Simulation summary

1. InAl₅N₆ [R3]: SevenNet-l3i5+D3(BJ) (machine-learned potential) average volume per atom 11.1 Å³ per atom
2. AuAlSe₂, atomically thin sheet, +0.75% biaxial strain in its plane: RPBE elastic strain energy 0.629 meV atom⁻¹, mean in-plane 2D stress (positive = tensile) 0.322 N/m